When SrLa2Se4 (strontium lanthanum selenide) (I-42d) is calculated with the study of doping limits (r2SCAN, against HSE06's band edges), the n-type doping limit (E_CBM − EF) is 0.10 eV, the p-type doping limit relative to the valence band maximum is 1.15 eV and the doping limit (lesser of n-type and p-type) is 0.10 eV. When sodium carbodiimide (C2/m) is calculated with the study of doping limits (r2SCAN+rVV10, against HSE06's band edges), the n-type doping limit (E_CBM − EF) is 0.44 eV and the p-type doping limit relative to the valence band maximum is 1.08 eV. When chalcopyrite SnMgAs2 is calculated with the study of doping limits (r2SCAN+rVV10, against HSE06's band edges), the n-type doping limit (E_CBM − EF) is -0.20 eV, the p-type doping limit relative to the valence band maximum is 0.36 eV and the doping limit (lesser of n-type and p-type) is -0.20 eV. We ran the study of doping limits (r2SCAN+rVV10, against HSE06's band edges) on stannite CZGeS and found that its n-type doping limit (E_CBM − EF) is 0.83 eV and its p-type doping limit relative to the valence band maximum is 0.18 eV.